Computed values

the study of a defect (r²SCAN, against HSE06's band edges) gives Zn on Ga's site in Li3AgAu2Ga6O12 (P-31m) a defect formation energy at mid-gap under the most favorable growth conditions of -0.45 eV.
r2SCAN meta-GGA gives a Ru2Ir2Si3As(20-1) slab (No. 14) a surface energy σ of 1.75 J m⁻².
r2SCAN meta-GGA predicts that a perovskite CaNbO3(001) slab has a surface energy σ of 1.38 J m⁻².
r2SCAN meta-GGA gives an intermetallic YZrGa4(001) slab (No. 119) a r²SCAN adsorption energy E_ads of molecularly adsorbed N2 of -0.90 eV.
r2SCAN meta-GGA gives the zirconium palladium germanide Zr25Pd3Ge12 (No. 5) (NM calculation) a calculated bandgap of 0.00 eV.
r2SCAN meta-GGA gives Na8Ba3SrMg4(PO4)8 (No. 2) a net magnetic moment μ of 0.00 μ_B/atom.
r²SCAN+rVV10 predicts that CH4S6 (No. 146) has a V/N of 18.0 Å³/atom.
r2SCAN meta-GGA gives the (02-21) surface of Ac3AsSe3 (R3c) a surface energy σ of 0.76 J m⁻².
r2SCAN meta-GGA predicts that intermetallic MgZr (No. 57) has a V/N of 23.1 Å³/atom.
r²SCAN+rVV10 gives a barium boride(110) slab (No. 221) a surface energy σ of 2.50 J m⁻².
r2SCAN meta-GGA predicts that the (100) surface of hafnium ruthenium tantalum oxide HfRu2Ta3O12 (No. 35) has a work function Φ of 5.26 eV.
DFT (PBEsol) gives the (0001) surface of AgHf8C4Br8 (P-3m1) a surface energy σ of 0.09 J m⁻².
HSE06 hybrid DFT gives Al2Si4O10(O2) (No. 2) a calculated bandgap of 5.71 eV.
r²SCAN, with faces that a learned potential relaxed and DFT didn't gives KBC7 (No. 191) a nanoparticle formation energy ΔEf at a size of 5 nm, using slab models relaxed only with a machine-learned interatomic potential of 0.073 eV atom⁻¹.
r²SCAN+U predicts that KCa6V4O17 (C2/m) has a mass per unit volume of 2.97 g/cm³ and an E_hull (compound itself excluded from the hull) of 97 meV/atom.
PBE0 predicts that the barium lanthanum uranium oxide BaLa2UO7 (No. 63) has a calculated direct band gap of 4.00 eV, a mass per unit volume of 6.83 g/cm³ and an E_hull (compound itself excluded from the hull) of 45 meV/atom.
r2SCAN meta-GGA gives the europium zirconium nitride Eu4ZrN4 (No. 12) a net magnetic moment μ of 3.11 μ_B/atom.
DFT-LDA gives the gallium thorium nitride GaTh2N2 (No. 129) a V/N of 16.5 Å³/atom.
r2SCAN meta-GGA predicts that corundum-type Mg4Ta2O9 has an E_form of -3.10 eV atom⁻¹.
r2SCAN meta-GGA gives Y5Sn4 (P63/mcm) a modulus of rigidity (G) of 38 GPa and a Young's modulus of 95 GPa.
HSE06 hybrid DFT predicts that Ga24TaB7N32 (No. 1) has a V/N of 10.5 Å³/atom.
r2SCAN meta-GGA gives the zinc gallium oxide Zn13Ga2O16 (No. 139) a hydrogenic donor binding energy of 5.4 meV, an effective donor Bohr radius aD of 50.3 angstrom and a static dielectric constant for point-charge screening of 26.9.
r²SCAN+U gives Ba2CoSbO6 (C2/m) a highest magnetic moment on any atom of 2.99 μB, a magnetization of 0.00 T and a ferromagnetic stabilization energy relative to the lowest competing magnetic order of -23 meV per magnetic atom.
HSE06 hybrid DFT predicts that the zinc tin oxide ZnSn2O5 (No. 63) has a calculated bandgap of 2.74 eV.